First-principles data

Formula & Space group & Case & Functional & Remark & Result \\
\hline
orthorhombic RuB$_{2}$ & - & indium-on-ruthenium substitution, 1 in 8 & AM05 & doubtful: it includes the strain energy of another functional's geometry & ΔE$_{sub}$ 5.20 eV \\
Hf2ZrCrN4 & Pmmm & - & GGA-PBEsol & - & formation energy -1.52 eV atom⁻¹ \\